Relaxed structures from a DFT study of interstitial H in a stack of amorphous Ta2O5 between TiN(001) electrodes with 5.2 more O per nm²

They can include metastable forms and reference structures, such as a clean host or a free molecule. Learned potentials proposed many of the starting structures, and made any amorphous part.

A periodic cell (HN65O112Ta40Ti65), relaxed in r2SCAN:
283
Lattice="10.79 0 0 0 10.79 0 -1.1909 1.031 29.9205" pbc="T T T"
Ti 9.655 1.356 0.043
Ti 10.451 7.918 0.019
Ti 7.14 2.921 0.096
Ti 0.612 3.794 0.104
Ti 6.37 7.148 0.091
Ti 1.339 10.446 0.11
N 2.622 4.223 0.226
N 8.415 7.52 0.245
N 7.572 0.88 0.306
N 0.978 1.735 0.297
N 5.072 2.533 0.267
N 9.238 3.35 0.308
N 6.782 5.016 0.287
N 0.109 5.89 0.259
N 4.237 6.735 0.257
N 1.804 8.395 0.284
N 5.949 9.224 0.287
N 10.074 10.027 0.299
N 3.426 0.097 0.392
Ti 5.516 0.487 0.398
N 5.514 0.485 2.34
N 9.668 1.317 2.333
N 7.167 2.965 2.312
N 0.541 3.812 2.3
Ti 2.622 4.212 2.323
N 4.685 4.633 2.303
Ti 6.775 5.052 2.326
N 8.838 5.456 2.323
Ti 0.109 5.882 2.318
N 2.192 6.295 2.322
Ti 4.253 6.693 2.29
N 6.345 7.113 2.289
Ti 8.425 7.525 2.334
N 10.489 7.947 2.296
Ti 1.794 8.355 2.317
N 8 9.608 2.323
Ti 10.07 10.022 2.346
N 1.348 10.446 2.309
Ti 7.629 0.893 2.391
Ti 0.964 1.749 2.359
N 3.022 2.155 2.38
Ti 5.055 2.595 2.372
Ti 9.249 3.399 2.351
N 3.854 8.782 2.352
Ti 5.931 9.152 2.377
Ti 3.395 10.87 2.398
Ti 5.523 0.488 4.432
N 2.61 4.232 4.441
N 0.118 5.879 4.443
N 4.35 6.651 4.373
Ti 6.36 7.111 4.434
N 1.689 8.423 4.367
Ti 1.348 10.45 4.449
N 7.593 0.896 4.494
Ti 9.653 1.321 4.47
N 0.942 1.731 4.463
Ti 3.029 2.152 4.527
N 5.106 2.562 4.481
Ti 7.177 2.981 4.469
N 9.247 3.394 4.469
Ti 0.528 3.809 4.455
Ti 4.697 4.627 4.457
N 6.762 5.041 4.473
Ti 8.821 5.461 4.456
Ti 2.208 6.311 4.494
N 8.414 7.533 4.459
Ti 10.469 7.945 4.464
Ti 3.834 8.75 4.503
N 5.926 9.191 4.472
Ti 8.012 9.607 4.466
N 10.068 10.035 4.46
N 3.437 10.847 4.489
H 3.022 7.524 5.512
Ti 1.788 8.363 6.533
N 5.531 0.492 6.605
Ti 7.604 0.897 6.604
N 9.657 1.32 6.633
Ti 0.917 1.714 6.567
N 3.032 2.14 6.646
Ti 5.144 2.568 6.6
N 7.178 2.981 6.65
Ti 9.222 3.398 6.601
N 0.524 3.798 6.593
Ti 2.622 4.225 6.568
N 4.692 4.631 6.613
Ti 6.768 5.067 6.625
N 8.818 5.465 6.597
Ti 0.068 5.861 6.561
Ti 4.301 6.691 6.566
N 6.337 7.119 6.602
Ti 8.379 7.521 6.596
N 10.484 7.954 6.595
Ti 5.953 9.204 6.6
N 8.008 9.617 6.62
Ti 10.062 10.046 6.567
N 1.362 10.437 6.588
Ti 3.451 10.854 6.585
N 2.138 6.22 6.676
N 3.906 8.84 6.659
N 0.968 1.712 8.617
N 9.263 3.421 8.634
N 2.614 4.193 8.6
N 0.084 5.877 8.623
N 8.395 7.531 8.65
N 1.754 8.358 8.574
N 5.933 9.199 8.609
N 7.605 0.905 8.713
Ti 3.021 2.132 8.652
N 5.123 2.548 8.686
N 6.751 5.074 8.737
N 4.269 6.676 8.653
Ti -0.268 7.97 8.73
Ti 3.829 8.734 8.735
N 10.073 10.055 8.666
N 3.439 10.873 8.652
Ti 0.523 3.824 8.791
Ti 2.184 6.268 8.758
Ti 7.223 3.006 8.93
Ti 1.344 10.443 8.934
Ti 5.531 0.474 8.987
Ti 9.703 1.311 8.982
Ti 4.634 4.586 9.036
Ti 8.007 9.616 8.973
Ti 8.848 5.542 9.137
Ti 6.291 7.137 9.052
O 0.615 3.743 10.577
O -0.295 7.981 10.575
O 3.634 8.823 10.552
O 7.529 3.149 10.737
O 2.165 6.124 10.663
O 1.604 10.455 10.694
O 5.258 11.016 10.721
O 10.02 1.488 10.795
O 4.294 4.281 10.786
O 6.168 7.461 10.802
O 7.779 9.512 10.754
O 8.993 5.83 10.906
O 3.207 1.728 11.177
Ta 3.442 10.46 11.415
Ta 0.2 2.572 12.028
Ta 9.848 7.231 12.103
Ta 6.683 8.793 12.199
Ta 3.925 3.089 12.324
Ta 2.178 5.69 12.413
O 5.744 2.751 12.491
Ta 7.538 3.465 12.597
O 9.558 3.477 12.73
O 1.956 3.693 12.674
O 4.764 9.522 12.685
O 8.155 7.76 12.849
O 0.357 6.042 12.87
O 2.893 7.273 13.03
O -0.1 8.753 12.987
O 0.797 1.128 13.136
O 6.942 5.127 13.201
O 2.555 10.041 13.184
O 7.075 10.37 13.229
O 4.055 4.975 13.314
O 5.622 7.565 13.617
O 3.801 2.024 14.032
O 7.748 2.241 14.029
Ta 0.63 10.156 13.957
Ta 3.771 8.595 14.126
O 9.528 10.759 14.133
Ta 5.564 5.78 14.462
Ta 7.857 11.266 14.71
O 1.702 8.517 14.925
O 5.61 3.966 15.335
O 4.181 6.89 15.438
O 4.238 9.767 15.552
O 6.002 1.042 15.726
Ta 4.561 2.432 15.663
O 7.021 6.315 15.776
O 9.713 7.927 15.775
O 7.228 9.667 15.772
O 0.529 10.48 15.863
O 3.08 3.521 16.181
O 0.974 5.814 16.211
Ta 0.819 7.647 16.449
O 8.876 1.057 16.505
Ta 7.964 8.052 16.488
O 0.565 2.706 16.6
Ta 0.083 1.037 17.134
Ta 5.37 10.299 17.061
O 5.733 8.38 17.225
O 4.16 1.336 17.34
Ta 1.752 4.296 17.292
O 2.518 8.009 17.319
O 7.613 3.307 17.465
O 5.296 5.438 17.505
Ta 4.127 7.004 17.532
Ta 7.097 5.118 17.712
O 8.386 6.54 17.85
O 2.881 5.577 18.015
O 8.515 8.983 17.996
O 0.099 7.788 18.25
O 6.726 11.148 18.222
O 1.549 11.261 18.206
Ta 8.063 1.645 18.31
O 4.102 10.077 18.621
O 2.482 2.963 18.748
O 9.86 1.203 18.775
O 0.439 4.398 18.753
Ta 3.111 1.09 19.138
O 4.536 7.521 19.264
Ta 9.333 7.769 19.375
O 7.002 5.112 19.528
O 7.975 2.411 20.061
O 7.383 7.95 20.157
O 4.652 1.302 20.34
Ta 1.184 3.617 20.297
Ta 3.636 8.839 20.323
O 9.194 6.27 20.453
O 2.524 10.417 20.646
O 1.869 1.831 20.75
O 9.635 9.057 20.792
O 2.379 4.814 20.956
O 7.068 10.63 21.126
O -0.47 3.429 21.224
Ta 7.207 6.285 21.177
O 2.716 7.488 21.153
O 5.33 5.98 21.386
O 4.823 9.266 21.631
Ta 8.491 3.075 21.795
Ta 8.066 9.228 21.844
Ta 5.619 0.876 21.967
O 7.916 4.768 22.222
Ta 3.562 5.912 22.168
O 6.676 2.305 22.327
Ta 2.054 11.522 22.44
O 7.443 7.588 22.631
O 3.972 1.441 22.918
O 3.98 4.335 23.141
O 0.397 11.048 23.069
O 1.81 5.943 23.228
O 9.137 2.151 23.308
O 1.795 2.433 23.326
O 8.773 10.103 23.326
O 4.204 7.28 23.393
O 2.835 9.968 23.441
O 5.82 10.409 23.533
Ta 4.44 9.126 23.773
Ta 3.334 2.956 24.352
Ta 9.68 11.478 24.399
Ta 1.384 5.899 24.975
O 0.455 7.623 25.011
O 5.156 3.051 25.281
O 2.439 4.252 25.351
O -0.256 5.043 25.454
O 0.282 1.364 25.563
O 4.609 8.749 25.616
O 3.008 1.463 25.674
O 8.341 1.224 25.761
O 7.864 4.259 25.87
O 9.563 9.99 25.863
O 5.495 5.926 25.974
O 2.655 6.874 26.027
O 1.325 9.834 26.315
Ta 6.082 4.18 26.368
O 9.212 7.205 26.422
Ta -0.074 8.566 26.528
Ta 9.16 5.417 26.732
Ta 4.338 7.193 26.741
Ta 1.67 11.673 26.818
Ta 8.793 11.194 27.415
O 1.889 2.517 28.043
O 0.793 7.618 28.043
O 5.846 3.734 28.136
O 3.699 5.86 28.132
O 7.634 5.994 28.064
O 7.078 10.709 28.107
O -0.072 11.463 28.136
O 8.55 2.192 28.198
O -0.633 4.829 28.189
O 5.048 8.154 28.198
O 9.365 9.252 28.154
O 2.727 10.544 28.186
Ti 1.857 3.063 29.717
Ti 7.618 6.387 29.774
Ti 1.006 7.398 29.803
Ti 2.691 9.93 29.82
Ti 3.485 5.656 29.864
Ti 6.787 10.663 29.909
